- Mn5Fe3 (Cmmm): r²SCAN (remark: doubtful; without LO-TO splitting) top optical phonon 262 cm-1
- cubic UNi5 (F-43m, No. 216): LDA+SOC (remark: without LO-TO splitting) top optical phonon 427 cm-1